Computed values

monoclinic HfO2 (P21/c), Si on Hf's site next to interstitial N, charge -1, at a 4-fold site of O, C1 symmetry
functional: PBEsol at r2SCAN's lattice
average Si–O bond length over 3 bonds to the defect Si: 1.679 Å
N-O bond distance at the defect site: 1.437 Å